{"compound": "gaseous FCO", "system": "name: fluoroformyl radical", "method": "ωB97M-V//ωB97X-D3(BJ)", "IP_ad [eV]": 9.31}
{"compound": "interstitial hydrogen in amorphous indium gallium oxide (In:Ga = 1:2)", "system": "charge: -1, H–Ga bond: 1.56 Å, nearest O to H: 2.42 Å", "method": "r²SCAN", "remark": "a learned potential made the glass; this method's wavenumbers just missed their lab check", "highest H vibrational frequency in the harmonic approximation [cm⁻¹]": 1915, "net Bader charge of H [e]": -0.44}
{"compound": "gallium mononitride (GaN)", "space_group": "P63mc", "system": "ordered alloy formed by replacing 1 out of every 6 Ga atoms with Sc, wurtzite, charge-neutral Ga5ScN6 supercell, space group P31m", "method": "r²SCAN", "average cell edge a reduced to the host unit cell [angstrom]": 3.246, "average c-axis length normalized to the host unit cell [angstrom]": 5.209, "ΔV per Sc atom vs. the undoped host [Å3]": 5.6}
{"compound": "amorphous Al2O3 surface with an OH density of 7.2 nm⁻²", "system": "MoO2Cl2 adsorbed on a full inhibitor layer of phenol (bound by phenol + OH* → C6H5O* + H2O; 3.6 per nm²), less one molecule per cell,, simulation cell cross-section 1.11 nm²", "method": "transition-state theory on rev-vdW-DF2//r2SCAN+rVV10", "remark": "not checked against measurements; one patch of a glass that a learned potential made; the slab has a lower form; with estimated vibrations", "Arrhenius E_des for intact molecular desorption at 400 °C [eV]": 1.02, "250 °C rate constant for desorption as the intact molecule, as log10(k/s⁻¹)": 8.1, "400 °C rate constant for desorption as the intact molecule, as log10(k/s⁻¹)": 10.4, "550 °C rate constant for desorption as the intact molecule, as log10(k/s⁻¹)": 11.7}
{"compound": "gas-phase reaction TeH(iPr) → TeH2 + propene", "method": "CCSD(T)//PBE0-D3(BJ)", "remark": "not checked against measurements", "reaction enthalpy change, ΔH_rxn (298 K) [kJ/mol]": 86.8}
{"compound": "gas-phase reaction H2O → OH + H", "method": "r2SCAN-D4//PBE0-D3(BJ)", "remark": "not checked against measurements", "molar enthalpy of reaction at 298 K [kJ/mol]": 478.9}
{"compound": "polar orthorhombic (Pca21) ZrO2 with Al on 6.25% of the cation sites, Ce on 3.12% of the cation sites and compensating vacancies on 1.56% of the O sites", "system": "stress-free, one quasi-random Zr29Al2CeO63 cell, uniform polarization reversal with the polar and spacer layers swapping roles", "method": "r²SCAN", "remark": "not checked against measurements", "ferroelectric switching energy barrier [meV per formula unit]": 29.3, "energy difference between the reversed and initial states at fixed dopant positions [meV per formula unit]": 18.3, "spontaneous polarization Ps (half the switched charge along c) [μC cm⁻²]": 42.6}
{"compound": "lone Mo ad-atom directly on NiAl(110), with no layer in between", "system": "before reaction with the surface", "method": "RPBE", "remark": "the same calculation in r2SCAN+rVV10 missed its lab check", "binding energy relative to the free atom (positive = bound) [eV]": 2.40}
{"compound": "amorphous oxide with a metal composition of In:Ga:Zn = 3:1:2", "system": "Zn atom (neighbours O at 1.87, 1.91, 2.07 and 2.23 Å; H at 1.96 Å; nearest metal Zn at 2.88 Å; 1.96 Å from the defect) at an O vacancy holding two H (charge +1; as two H on metals; the missing O was bonded to 2 In, 1 Ga and 1 Zn; nearest metals In at 2.1 Å, In at 2.1 Å, Ga at 2.3 Å, Zn at 2.8 Å and Ga at 3.3 Å)", "method": "LAK on r2SCAN geometries", "remark": "a learned potential made the glass; this form is never the stable one in HSE06", "s-channel spin population in the atom's projector augmented-wave sphere [electrons]": -0.010, "on-site p spin magnetisation within the PAW radius [electrons]": -0.005, "nd↑ − nd↓ in the atom's PAW sphere [electrons]": 0.057}
{"compound": "α-AlF3(01-12) with one added AlF3 unit", "system": "reaction Al(py)* + 3 F* → AlF3(py)(g) (py = pyridine) at the added Al atom (originally bonded to 5 F), 1.92 nm² cell", "method": "r2SCAN+rVV10", "remark": "not checked against measurements; a state may be metastable", "ΔE_des of the etch product [eV]": 2.92}
{"compound": "the gas-phase ion-pair formation e⁻ + SF5 → SF4⁺ + F⁻ + e⁻", "method": "CCSD(T)//ωB97X-D3(BJ)", "remark": "not checked against measurements", "thermodynamic threshold energy at 0 K [eV]": 10.04}
{"compound": "acetic acid adsorbed on hydroxylated bixbyite Y2O3(111), with 3.1 bridging OH per nm²", "system": "molecular adsorption, coverage 0.52 nm⁻²", "method": "r2SCAN+rVV10", "remark": "at best metastable, as a reacted form is lower in r2SCAN+rVV10", "shortest interfacial O-Y bond, adsorbate O to substrate Y [angstrom]": 2.28, "shortest interfacial C-O bond, adsorbate C to substrate O [angstrom]": 1.42, "largest change in carbon-oxygen bond length on adsorption [angstrom]": 0.161, "largest change in C–C bond distance upon adsorption [angstrom]": 0.023, "largest change in oxygen-hydrogen bond length on adsorption [angstrom]": -0.006}
{"compound": "a 4-layer stack of WS2 in AbA BaB AcA CaC stacking", "system": "sites lettered from the bottom, anions in capitals", "method": "r2SCAN+rVV10", "separation of the closest atomic planes of layers 1 and 2 (numbered bottom to top) [angstrom]": 3.133, "separation of the closest atomic planes of layers 2 and 3 (numbered bottom to top) [angstrom]": 3.124, "separation of the closest atomic planes of layers 3 and 4 (numbered bottom to top) [angstrom]": 3.133}
{"compound": "Pbca ZrO2 with 6.25% Si cation-site substitution and 1.56% uncompensated O-site vacancies", "system": "fully relaxed Zr30Si2O63 supercell, one special quasi-random structure", "method": "r2SCAN+rVV10", "Bader charge of Si (average) [e]": 2.56, "Bader charge of Zr (average) [e]": 2.69, "Bader charge of O (average) [e]": -1.36}
{"compound": "W(110) surface reaction WO(N(CH3)2) → WO + N(CH3)2 (all species adsorbed)", "method": "rev-vdW-DF2", "remark": "this method puts whole depositions too far uphill", "reaction energy for separately adsorbed reactants and products [eV]": 0.81}
{"compound": "wurtzite Al0.67Sc0.33N(0001) film sandwiched between N-terminated ZrN(111) electrodes under short-circuit conditions", "system": "tFE = 8 cation layers, ordered alloy (minority-cation zigzag chains), B1-ZrN strained to match the FE, single domain, abrupt electrode/FE interfaces", "method": "LDA on r2SCAN+rVV10 geometries", "remark": "the same calculation in r2SCAN+rVV10 missed its lab check; an electrode reconstructed; includes any change in the interface's bonding", "Φn(P away from electrode) − Φn(P toward electrode) [eV]": 0.70}
{"compound": "2H-aluminium nitride", "system": "Ru_Al, net magnetization 2 μB (q = -1), 3 μB (q = -2)", "method": "HISS + one-dimensional multiphonon theory with HSE06 coupling", "remark": "the spin is unsure; a lower electronic state was found; the carrier changes its orbital on the way; other routes probably dominate; such values missed their lab check badly, and real capture can be far faster", "electron capture cross section by direct multiphonon emission at 300 K for the defect in charge state -1 [cm²]": 1.9e-22}
{"compound": "aqueous [Sn(C2O4)(OH)4]²⁻", "system": "octahedral, singlet, ligand bound by 2 carboxyl O; ligand, in any protonation state: oxalate", "method": "ωB97M-V/SMD//B3LYP-D4 with no outer waters", "IAO charge on Sn [e]": 1.94, "intrinsic atomic orbital charge on the oxalate ligand [e]": -1.51, "average IAO charge per hydroxide ligand [e]": -0.61, "max q_IAO(H) [e]": 0.384}
{"compound": "rock-salt TaC", "space_group": "Fm-3m", "system": "r2SCAN structure", "method": "LAK + Boltzmann transport with a constant mean free path", "remark": "the same calculation in r2SCAN missed its lab check", "apparent charge-carrier density from the modulus of the mean Hall constant at 295 K [×10²² cm⁻³]": 6.36, "μH/λ at 295 K (mean free path λ in nm) [cm² V⁻¹ s⁻¹]": 1.41}
{"compound": "PH2* dissociation to PH* + H* at the (0001) surface of cobalt", "method": "optB88-vdW//rev-vdW-DF2", "remark": "not checked against measurements", "reaction energy for separately adsorbed reactants and products [eV]": -0.50}
{"compound": "wurtzite AlN with 25% Zn and 25% Ti on the cation sublattice", "system": "fully relaxed Al24Zn12Ti12N48 supercell, one special quasi-random structure", "method": "HSE", "remark": "the same calculation in r2SCAN+rVV10 missed its lab check", "thickness coupling coefficient kt² [%]": 7.0}
{"compound": "α-cristobalite SiO2(101) with 4.9 single silanols per nm²", "system": "band of the antisymmetric Ru-C stretch of CH bonded to two C and Ru (mixed with the skeletal bend at CH bonded to two C and Ru; one mode per cell) at the reacting site after the step O-H* + Ru(EtCp)(dmpd) → O-Ru(EtCp)* + Hdmpd (dmpd = 2,4-dimethylpentadienyl), 1.6 nm² cell", "method": "GGA-PBEsol", "remark": "the product may have lower forms", "mean bond length ⟨r⟩ of the stretching bonds [angstrom]": 2.084}
{"compound": "association complex formed by ZrF4 and Zn(C2H5)2 in the gas phase before they exchange ligands to yield Zr(C2H5)F3 and Zn(C2H5)F", "system": "total electron spin 0", "method": "PBE0-D3(BJ)//ωB97X-D3(BJ)", "remark": "not checked against measurements", "H − H(separated reactants) at 298 K [kJ/mol]": -14.6}
{"compound": "electron-attachment-induced cleavage of vapor-phase MoH(CO)4 into neutral Mo(CO)4 and the atomic hydrogen anion", "method": "PBE0-D3(BJ)//ωB97X-D3(BJ)", "remark": "not checked against measurements", "thermodynamic threshold energy at 0 K [eV]": 1.06}
{"compound": "Ag_2 cluster on the clean MgO(100) surface", "system": "energetically best mounded or standing shape", "method": "r2SCAN+rVV10", "closest Ag···Ag contact within the cluster [angstrom]": 2.52, "shortest distance to a surface O atom [angstrom]": 2.21, "overall charge state of the cluster from Bader charge analysis [e]": -0.17, "net spin magnetization of the cluster by Hirshfeld partitioning [Bohr magnetons]": 0.0, "adhesion energy of the cluster to the support, without cluster relaxation energy (positive = attractive) [eV]": 1.14}
{"compound": "gaseous SrI2", "system": "name: strontium diiodide", "method": "ωB97M-V//ωB97X-D3(BJ)", "remark": "not checked against measurements; probably a little low, as the bonds to iodine come out too short", "EA_v [eV]": 0.94, "anion VDE [eV]": 1.26}
{"compound": "the aqueous cleavage of the Si-N bond of Si(OH)3-NHSiH3 (a cluster model of silicon nitride) by water (helped by ethylenediamine)", "system": "3 further explicit waters, etchant at 1 mol/L, associative path", "method": "LC-ωPBE-D3(BJ)/SMD//B3LYP-D4", "remark": "this method missed its lab check", "ΔG of the product complex vs. separated reactants (25 °C) [kJ/mol]": -10.5}
{"compound": "subsurface interstitial O under the Ni-terminated δ-Ni2Si(100) surface", "system": "axes b < a < c, the most weakly bound atom of an adsorbed layer of 9.6 O atoms/nm² (5 per cell), with the others left on the surface, most stable site 2.15 to 4.3 Å deep", "method": "rev-vdW-DF2", "smallest of the three oxygen vibration frequencies in the rigid-lattice approximation [cm⁻¹]": 197, "vibrational wavenumber of O in the frozen host (intermediate mode of three) [cm⁻¹]": 322, "frequency ν of the stiffest of the three localized O modes with the host held fixed [cm⁻¹]": 559}
{"compound": "amorphous organosilicate dielectric (SiCOH) averaging 0.33 methyl groups per silicon atom (simulated as Si30C10O55H30)", "system": "reaction Si-O + HCl → Si-Cl + H-O of one molecule with one Si-O bond, representative scissile bond of 1.63 Å, attacked Si center bearing 3 O and 1 C, departing O 2-fold coordinated by Si with a bond angle of 144°", "method": "rev-vdW-DF2 on r2SCAN+rVV10 geometries", "remark": "not checked against measurements; the glass is a bond-switching model", "reactant complex energy with respect to the isolated molecule and the empty glass [eV]": 0.30}
{"compound": "perovskite (SrTiO3)_8 cell with 1 H inserted interstitially and In occupying 1 of the Ti positions", "system": "lowest-energy configuration found, zero stress, space group P1, pseudocubic axes with a ≤ b ≤ c", "method": "DFT-LDA", "remark": "the same calculation in r2SCAN+rVV10 missed its lab check; the cell is polar, so this may be a frozen ferroelectric's response; omits the quantum motion that keeps real SrTiO3 non-polar", "soft phonon frequency for polarization along a [cm⁻¹]": 124, "soft-mode frequency along the b axis [cm⁻¹]": 103, "frequency of the soft mode polarized along c [cm⁻¹]": 206, "soft-mode fraction of the ionic dielectric constant along a": 0.15, "fractional soft-mode contribution to ε_ion along b": 0.20, "fractional soft-mode contribution to ε_ion along c": 0.23}
{"compound": "a-InZnO (In:Zn = 1:5)", "system": "Zn atom (bonded to 4 O; 2.58 Å from the defect) at interstitial H (charge +1; as a hydroxyl; nearest metals Zn at 2.5 Å, Zn at 2.5 Å, Zn at 2.6 Å, Zn at 2.7 Å and Zn at 2.8 Å)", "method": "LAK on r2SCAN geometries", "remark": "such values missed their lab check; a learned potential made the glass; includes a lasting rearrangement of the glass", "electric quadrupole interaction constant C_Q(⁶⁷Zn) [MHz]": 25.3}
{"compound": "bare Cu(100)", "system": "ordered monolayer of the thiol C2H6S (R-SH → RS* + ½ H2, R = ethyl)", "method": "rev-vdW-DF2", "remark": "this kind of calculation missed its lab check; without the metal adatoms that real thiolates bind", "most stable coverage by energy per molecule (among 3.94, 4.51 and 5.26) [molecules/nm²]": 3.94}